DFT results

* O interstitial near the amorphous La₂O₃/amorphous SiO₂ interface, 4.4 Å from interface 1 in the amorphous La₂O₃ layer, with 2 La and 1 Si nearest neighbors at charge +2 versus 2 La and 1 Si at charge -2: HSE06 hybrid DFT (remark: one site in one model; the defect moves or rebonds away from this site; its depth differs with its charge; this method missed its lab check) (+2/0) charge transition level above the a-La₂O₃ VBM 1.31 eV, thermodynamic transition level (+2/0), energy below the conduction band minimum of amorphous La₂O₃ 3.41 eV, (+2/0) charge transition level above the a-SiO₂ VBM 3.39 eV, thermodynamic transition level (+2/0), energy below the conduction band minimum of amorphous SiO₂ 4.08 eV